Simulation summary

[LDA] zirconium nickel arsenide (ZrNi₂As₂) (space group I4/mmm, #139): E_f = -0.55 eV atom⁻¹
[r²SCAN] CrNi3Al2 (space group Cmmm), spins parallel: magnetization M = 0.69 μB per atom